Calculated properties

Pt2Pd3Fe4 (space group C2/m) was studied in r²SCAN, where its magnetization M equals 1.60 μ_B/atom.
Within r2SCAN+rVV10, C14H16N2O2S4 (space group P21/c) is found to have an energy spacing of the two uppermost valence bands of 0.00 eV.